tetragonal VMnFeMg intermetallic (space group P4/nmm); GGA-PBEsol (remark: doubtful); magnetic moment: 0.45 μB per atom
L12 Fe3Ga (space group Pm-3m), +2% uniaxial strain along [110]; OFR2; magnetic moment: 1.75 μB per atom
monoclinic C18H19F2FeN6O3S2 (space group Cc); LDA; magnetic moment: 0.10 μB per atom
trigonal MnBeSeTe (space group P3m1); GGA-PBEsol; magnetic moment: 1.19 μB per atom
orthorhombic MnFe2CoNi intermetallic (space group Fmm2), uniaxially strained by -1% along [010]; r²SCAN; magnetic moment: 1.80 μB per atom
cubic Pt7Ni intermetallic (space group Fm-3m), magnetic ordering: ferromagnetic; r²SCAN; magnetic moment: 0.40 μB per atom
cubic molybdenum dioxide (MoO2) (space group Pa-3), same cell size and shape as RuO2; r²SCAN; magnetic moment: 0.66 μB per atom
tetragonal chromium magnesium gold nitride CrMg2AuN (space group P4/mmm); PBEsol+SOC (remark: not the ground state); magnetic moment: 0.48 μB per atom
trigonal barium manganese fluoride BaMn2F6 (space group P-31m); HSE; magnetic moment: 1.11 μB per atom
monoclinic osmium ruthenium iron phosphide OsRuFe2P4 (space group Pm); HSE; magnetic moment: 0.16 μB per atom
NbCoNiAl (space group F-43m), -1% biaxial strain in the (001) plane; GGA-PBEsol; magnetic moment: 0.18 μB per atom
tetragonal NdSBr (space group P4/nmm); GGA-PBEsol; magnetic moment: 1.00 μB per atom
tetragonal manganese telluride (MnTe) (space group I4/m); r²SCAN; magnetic moment: 2.25 μB per atom
cubic HfFe2 intermetallic (space group Fd-3m), up-up-down-down magnetic structure; r2SCAN+SOC; magnetic moment: 0.00 μB per atom; vs measured: HfFe2 (MgCu2 type, Fd-3m): saturation moment per atom = 0.973 μB
orthorhombic copper cobalt gallium selenide Cu2CoGaSe4 (space group Fmm2), 120° spiral magnetic order; GGA-PBEsol; magnetic moment: 0.00 μB per atom
monoclinic indium chromium sulfide InCr5S8 (space group C2/m); GGA-PBEsol; magnetic moment: 1.06 μB per atom
orthorhombic RuCu2Pt2Pd4 intermetallic (space group Imm2); GGA-PBEsol; magnetic moment: 0.28 μB per atom
orthorhombic V2Cu3Ni3 intermetallic (space group Pmmm), uniaxially strained by +3.6% along [010]; GGA-PBEsol; magnetic moment: 0.63 μB per atom
monoclinic chromium bismuth telluride CrBi4Te7 (space group C2/m), (010) biaxial strain, ε = +1.6%; LDA; magnetic moment: 0.33 μB per atom
rhombohedral NbCo3NiAg intermetallic (space group R3m), at 6 GPa; r²SCAN; magnetic moment: 0.67 μB per atom
ZrV3S5Te3 (space group P3m1), on the lattice of ZrMo3S5Te3; rev-vdW-DF2; magnetic moment: 0.20 μB per atom
Ir2CoAl4 (space group P4/mmm); GGA-PBEsol; magnetic moment: 0.06 μB per atom
hexagonal CePd2Zn3 intermetallic (space group P6/mmm); MS1; magnetic moment: 0.21 μB per atom
tetragonal MnFe4Co2Pt intermetallic (space group I4/mmm), same cell size and shape as MnFe4Co2Ni; r²SCAN; magnetic moment: 2.33 μB per atom